Computed values

A Ga atom (bonded to 5 O; 3.97 Å from the defect) at an O vacancy (charge +2; the missing O was bonded to 2 Ga and 1 Zn; nearest metals Zn at 2.2 Å, Ga at 2.9 Å, Ga at 3.4 Å, Ga at 3.4 Å and Zn at 3.4 Å) in amorphous Ga-Zn oxide (Ga:Zn = 2:1) was studied in LAK on r2SCAN geometries (remark: such values missed their lab check; a learned potential made the glass; includes a lasting rearrangement of the glass), where its C_Q (e²qQ/h) of ⁷¹Ga equals 17.6 MHz.
Within LAK on r2SCAN geometries, a Ga atom (bonded to 4 O; 3.36 Å from the defect) at interstitial H (charge -1; as a hydroxyl; nearest metals Ga at 2.5 Å, Zn at 2.6 Å, Zn at 2.8 Å, Zn at 2.8 Å and Ga at 3.1 Å) in amorphous Ga-Zn oxide (Ga:Zn = 1:1) (remark: such values missed their lab check; a learned potential made the glass; metals trap two of the electrons; includes a lasting rearrangement of the glass) is found to have a C_Q (e²qQ/h) of ⁷¹Ga of -12.3 MHz.